First-principles data

FrLiHgTe2 (I-4m2) by GGA-PBEsol (remark: doubtful) -> direction-averaged optical dielectric constant 8.072, polarization-averaged long-wavelength refractive index 2.841
rhombohedral I1 O6 Rb1 Sr2 (R-3, rhombohedral) by GGA-PBEsol -> direction-averaged optical dielectric constant 3.292, polarization-averaged long-wavelength refractive index 1.815, birefringence Δn (ne − no) 0.019
tetragonal In2 Mg1 Se4 (I-4, tetragonal) by r2SCAN+D3(BJ) -> direction-averaged optical dielectric constant 5.849, polarization-averaged long-wavelength refractive index 2.418
chalcopyrite ZnSiN₂ by LDA+U -> direction-averaged optical dielectric constant 4.989, polarization-averaged long-wavelength refractive index 2.233, birefringence Δn (ne − no) -0.021 [measured: ZnSiN2 (Pna21): refractive index = 2.179 (film, at 676.4 nm, in the basal plane, TE min guided mode, assumed to be n_x)]
LuTaS4 (P2/c) by GGA-PBEsol (remark: doubtful) -> direction-averaged optical dielectric constant 11.33, polarization-averaged long-wavelength refractive index 3.366
monoclinic Mg1 Se4 Te1 Zn4 (Cm, monoclinic) by r2SCAN+D3(BJ)-ATM -> direction-averaged optical dielectric constant 6.196, polarization-averaged long-wavelength refractive index 2.489
trigonal Ag1 S2 Y1 (P3m1, trigonal) by LDA -> direction-averaged optical dielectric constant 7.276, polarization-averaged long-wavelength refractive index 2.697, birefringence Δn (ne − no) 0.006
Sc2GaAl3P6 (P31m) by r2SCAN+D3(BJ)-ATM -> direction-averaged optical dielectric constant 8.135, polarization-averaged long-wavelength refractive index 2.852
trigonal Ca3 Ga3 Nb1 O14 Si2 (P321, trigonal) by GGA-PBEsol -> direction-averaged optical dielectric constant 3.646, polarization-averaged long-wavelength refractive index 1.909, birefringence Δn (ne − no) 0.103
Cs4H3Br (Pmmm) by r²SCAN -> direction-averaged optical dielectric constant 2.676, polarization-averaged long-wavelength refractive index 1.636
triclinic Be1 Cd1 S2 Se3 Te1 Zn4 (P1, triclinic) by r²SCAN -> direction-averaged optical dielectric constant 6.302, polarization-averaged long-wavelength refractive index 2.510
Sr2Y3ScO8 (Pmn21) by r2SCAN+D3(BJ)-ATM -> direction-averaged optical dielectric constant 3.949, polarization-averaged long-wavelength refractive index 1.987
tetragonal Be1 Cu2 S4 Si1 (I-42m, tetragonal), (100) biaxial strain, ε∥ = +3%, ε⊥ = 0 by EV93 -> direction-averaged optical dielectric constant 6.604, polarization-averaged long-wavelength refractive index 2.570
monoclinic Ca1 O4 Sr1 (C2/m, monoclinic) by r2SCAN+D3(BJ) -> direction-averaged optical dielectric constant 3.162, polarization-averaged long-wavelength refractive index 1.778
monoclinic Hf1 Mg1 N4 Ti1 Zn1 (P2/m, monoclinic), +2.4% isotropic strain within the (001) plane by r²SCAN (remark: doubtful) -> direction-averaged optical dielectric constant 9.636, polarization-averaged long-wavelength refractive index 3.104
trigonal Ni1 O6 Sr1 Te1 (P312, trigonal) by LDA (remark: doubtful) -> direction-averaged optical dielectric constant 5.447, polarization-averaged long-wavelength refractive index 2.334
BiInS3 (R-3) by r2SCAN+D3(BJ) -> direction-averaged optical dielectric constant 9.773, polarization-averaged long-wavelength refractive index 3.126
Ca2PAt (R-3m) by GGA-PBEsol -> direction-averaged optical dielectric constant 6.710, polarization-averaged long-wavelength refractive index 2.590, birefringence Δn (ne − no) -0.051
rhombohedral Ag3 C6 Li1 Na2 (R32, rhombohedral) by r2SCAN+D3(BJ)-ATM -> direction-averaged optical dielectric constant 3.578, polarization-averaged long-wavelength refractive index 1.892, birefringence Δn (ne − no) 0.465
tetragonal Ca1 Cl2 Cs2 I2 (I4/mmm, tetragonal) by r2SCAN+D3(BJ) -> direction-averaged optical dielectric constant 2.618, polarization-averaged long-wavelength refractive index 1.618, birefringence Δn (ne − no) -0.053
K4Li4Te3Se (Pm) by GGA-PBEsol -> direction-averaged optical dielectric constant 4.712, polarization-averaged long-wavelength refractive index 2.171
tetragonal Ge1 Li2 Pb1 Te4 (I-42m, tetragonal) by r²SCAN (remark: doubtful) -> direction-averaged optical dielectric constant 11.33, polarization-averaged long-wavelength refractive index 3.366
orthorhombic F2 K3 Rb3 Te2 (Fmmm, orthorhombic) by r²SCAN -> direction-averaged optical dielectric constant 3.393, polarization-averaged long-wavelength refractive index 1.842
tetragonal In2 Mg1 S4 (I-42m, tetragonal) by r2SCAN+D3(BJ) -> direction-averaged optical dielectric constant 4.882, polarization-averaged long-wavelength refractive index 2.209, birefringence Δn (ne − no) -0.084